beta-Ga2O3 in C2/m, Ca on Ga's site next to Hf on Ga's site, charge +1, spin 1/2, on the Ga site with 6 O at a mean 2.00 Å and the Ga site with 6 O at a mean 2.00 Å, about C1 symmetry, nucleus: Ca with 6 O at 2.15 to 2.31 Å, part of the defect, 2.29 Å from the atom with the most spin by PBEsol on HSE06 geometries (remark: the isotropic part lacks core polarization) => isotropic ⁴³Ca hyperfine coupling a 2.16 MHz, axial ⁴³Ca hyperfine coupling b (A∥ = a + 2b) -0.16 MHz
wurtzite aluminum nitride in P6₃mc, complex formed by calcium on the aluminum site and zinc on the aluminum site, charge -1, spin 1/2, about Cs symmetry, nucleus: Ca with 5 N at 2.18 to 2.89 Å, part of the defect, 2.19 Å from the atom with the most spin by HSE (remark: the isotropic part lacks core polarization) => isotropic ⁴³Ca hyperfine coupling a -17.0 MHz, axial ⁴³Ca hyperfine coupling b (A∥ = a + 2b) -7.53 MHz